compound, system, theory, longest Ir-C bond length within the adsorbate [Å], longest C-C bond length within the adsorbate [Å], longest Ir-O bond length within the adsorbate [Å], C-O bond length within the adsorbate [Å]
"Ir(C2H4)2(2,4-pentanedionate) adsorbed on Ir(211) with a precoverage of 6.6 CH3 per nm²", "1.82 nm² cell, acac: acetylacetonate", rev-vdW-DF2, 2.12, 1.50, 2.05, 1.29